Computed values

Q: What does HSE06+SOC give for monoclinic AgSnAsTe3 (P2_1/m)?
A: The conductivity-to-relaxation-time ratio (undoped, most conductive direction, 300 K) is 0.00022 ×10¹⁸ per Ω m s, the conductivity-to-relaxation-time ratio (undoped, most conductive direction, 600 K) is 0.11 ×10¹⁸ per Ω m s, the conductivity-to-relaxation-time ratio (undoped, most conductive direction, 900 K) is 1.1 ×10¹⁸ per Ω m s, the second-largest eigenvalue of the σ/τ tensor at zero doping and 300 K is 0.00018 ×10¹⁸ per Ω m s, the second-largest eigenvalue of the σ/τ tensor at zero doping and 600 K is 0.099 ×10¹⁸ per Ω m s and the second-largest eigenvalue of the σ/τ tensor at zero doping and 900 K is 0.97 ×10¹⁸ per Ω m s.

Task: estimate the r²SCAN+U result for monoclinic Ta2VO6 (C2/m).
Answer: vibrational free energy at 50 K 69 meV/atom, vibrational free energy at 100 K 67 meV/atom, vibrational free energy at 200 K 58 meV/atom, vibrational free energy at 298 K 40 meV/atom, vibrational free energy at 600 K -47 meV/atom and vibrational free energy at 1000 K -218 meV/atom